La<sub>2</sub>MnCuSi<sub>4</sub> [Amm2, #38] by r2SCAN → mean atomic volume 19 Å3/atom
TlH<sub>3</sub>Cu<sub>2</sub>S<sub>2</sub>O<sub>10</sub> [C2/m, #12] by PBEsol → mean atomic volume 11 Å3/atom
Y<sub>2</sub>TaN<sub>3</sub>O [Immm, #71], under an applied pressure of 15 GPa by vdW-DF3-opt1 → mean atomic volume 13 Å3/atom
ordered Cs<sub>0.5</sub>Rb<sub>1.5</sub>S [P-4m2, #115] by SevenNet-0 (machine-learned potential) → minimum optical phonon frequency ω<sub>min</sub> at the Γ point (imaginary modes negative) 27.50 cm-1